[r2SCAN] CaFe2B2 in I4/mmm: volume = 13 Å³/atom
[r2SCAN] Ba3Y2Mn4O11 in No. 139: density = 6.00 g/cm³, energy above competing phases = 2 meV/atom, cohesive energy = 5.75 eV/atom, states at Fermi level = 0.08 per eV per atom